With HSE06 ΔSCF, we obtain for a Si atom (bonded to 1 O at 1.70 Å and 2 Si at 2.44 to 2.46 Å; 1.3 Å from the defect's centre; 1.7 Å into the Si from the interface) at a Si vacancy (charge 0; 0.6 Å into the Si from the interface) in a stack of Si4O5N2 on Si(001) (remark: atoms' shifts narrowly missed their lab check; one small model of the interface; atoms move off their sites; the frozen core made Si's shifts 12% too large in test molecules) a Si 2p core-level shift (CLS) referenced to the same atom in the defect-free cell of 1.79 eV.
Calculations on an isolated Be⁰–Co⁰ atom pair (lowest electronic state located, positive if the negative end points away from Co) with scalar-relativistic r2SCAN yield an electric dipole moment at an internuclear distance of 0.1 Å of -0.87 D, an electric dipole moment at an internuclear distance of 0.125 Å of -0.96 D, an electric dipole moment at an internuclear distance of 0.15 Å of -1.00 D, an electric dipole moment at an internuclear distance of 0.2 Å of -1.08 D, an electric dipole moment at an internuclear distance of 0.25 Å of -1.27 D and an electric dipole moment at an internuclear distance of 0.3 Å of -1.55 D.